Ag2MgSnS4 [P-42m]
functional: r²SCAN
strongest infrared line: 328 cm⁻¹
strength of the strongest infrared line: 1159 km/mol per formula unit
strength per volume of all the infrared lines: 11.09 km/mol per Å³
share of the strongest infrared line in the strength of all: 55 %
highest vibration at Γ, without the longitudinal shift: 343 cm⁻¹

LiTi(HAsO4)(AsO4) [No. 7], temperature: 300
functional: r²SCAN+U
lattice thermal conductivity along c at 300 K by the Boltzmann equation in r2SCAN+U: 1.75 W/(m K)